We ran GGA-PBEsol on Ga7PAs6 in R3m (on the lattice of Al7PAs6) and found that its direction-averaged hole mass mh (harmonic mean) is 0.081 m_0.

We ran r2SCAN+SOC on Zr4GaSi in I422 and found that its mean atomic volume is 20 Å³/atom.

When ZnSnCl6 in R-3 is calculated with r²SCAN, the incompressibility is 33 GPa.

We ran WC on Pt2Si in I4/mmm and found that its mean density of states in a window of roughly ±0.2 eV centred on EF is 0.251 states/eV per atom and its average vF is 10.46 10⁵ m/s.